Computed values

With PET-OMat-S (machine-learned potential), we obtain for the cobalt nickel silicide CoNiSi$_2$ (Pmc2$_1$) ((001) plane strained biaxially by +1%, remaining dimensions unchanged) an energy difference ΔE with respect to the unstrained lattice of 2.743 meV atom⁻¹ and an average in-plane normal stress (+ tensile, − compressive) of 3.600 GPa. Calculations on InGeP (P3m1) ((0001) biaxial strain, ε = -0.75%) with DFT-r2SCAN yield an energy difference ΔE with respect to the unstrained lattice of 1.458 meV atom⁻¹ and an average in-plane normal stress (+ tensile, − compressive) of -1.161 GPa.